Simulation summary

AgAsOS [P21] was studied in r²SCAN, where its elastic constant (C44) equals 8.5 GPa, its elastic constant (C55) equals 7.0 GPa, its elastic constant (C66) equals 11.4 GPa, its elastic constant (C15) equals -3.4 GPa, its elastic constant (C25) equals 0.3 GPa and its elastic constant (C35) equals 9.6 GPa.
Within r²SCAN, orthorhombic ZrAu$_{4}$ [Pnma, #62] is found to have an electrons per atom (filled shells, Zr 4d) of 3.1, a band centre from the Fermi level (filled shells, Zr 4d) of -3.10 eV, an electrons per atom (filled shells, Au 5d) of 9.6 and a band centre from the Fermi level (filled shells, Au 5d) of -4.93 eV.
Within r²SCAN, PuTcB4 [Pbam] is found to have an energy of formation of -0.6 eV/atom.
tetragonal FePt$_{3}$Zn$_{2}$ [P4/mmm, #123] was studied in r²SCAN (remark: elastically unstable), where its elastic constant (C11) equals 185 GPa, its elastic constant (C12) equals 239 GPa, its elastic constant (C13) equals 157 GPa, its elastic constant (C33) equals 324 GPa, its elastic constant (C44) equals 82.5 GPa and its elastic constant (C66) equals 106 GPa.
Within r²SCAN, orthorhombic V$_{3}$Ni$_{2}$Ir$_{3}$ [Immm, #71] is found to have an energy of formation of -0.4 eV/atom.
rhombohedral Sr$_{2}$Am(PO$_{4}$)$_{2}$ [R$\bar{3}$m, #166] was studied in r²SCAN, where its calculated least direct gap equals 0.81 eV and its calculated band gap with spin-orbit coupling equals 0.36 eV.
tetragonal InHCl [I4/mmm, #139] was studied in r²SCAN+rVV10, where its electrons per atom (filled shells, In 5s) equals 1.9, its band centre from the valence band top (filled shells, In 5s) equals -2.15 eV, its electrons per atom (filled shells, In 5p) equals 0.9, its electrons per atom (filled shells, H 1s) equals 1.0, its band centre from the valence band top (filled shells, H 1s) equals -5.58 eV and its electrons per atom (filled shells, Cl 3p) equals 5.4.
Within r²SCAN+rVV10 shifted to the HSE06 gap, monoclinic Cs$_{3}$RbNp$_{2}$Te$_{6}$ [C2/m, #12] is found to have a refractive index at long wavelengths of 2.51, an electronic permittivity of 6.29, a refractive index at 589 nm of 2.62, a birefringence at long wavelengths of 0.321, a birefringence at 589 nm of 0.372 and an onset of direct absorption at 1 per μm of 1.21 eV.
Within r²SCAN, Sr2NiIrIn4 [Amm2] is found to have an interband ε2 (0.5 eV) of 70, an interband ε2 (0.75 eV) of 38, an interband ε2 (1 eV) of 26, an interband ε2 (1.25 eV) of 25, an interband ε2 (1.5 eV) of 20 and an interband ε2 (2 eV) of 13.
monoclinic W$_{2}$Cr$_{4}$Al$_{3}$C$_{3}$ [C2/c, #15] was studied in r²SCAN, where its electrons per atom (filled shells, C 2p) equals 3.2 and its band centre from the Fermi level (filled shells, C 2p) equals -5.47 eV.
Within r²SCAN with spin–orbit coupling, orthorhombic K$_{3}$NO$_{4}$ [Pnma, #62] is found to have a r2SCAN gap with the coupling of 4.47 eV.
orthorhombic TiPt$_{2}$ [Immm, #71] was studied in r²SCAN, where its energy of formation equals -0.9 eV/atom.